Computed values

amorphous SiO₂ surface with an OH density of 4.1 nm⁻², reaction MoF6 → MoF5* + F* at a full inhibitor layer of butylphosphonic acid (bound by BuPO3H2 + OH* → PC4H10O3* + H2O; 3.4 per nm²), less one molecule per cell,, 1.45 nm² cell | rev-vdW-DF2//r²SCAN+rVV10 (remark: not checked against measurements; an unconfirmed saddle; one patch of a glass that a learned potential made; the slab has a lower form) | ΔETS (vs. separated reactants): 0.81 eV | Ea from the adsorbed state: 1.58 eV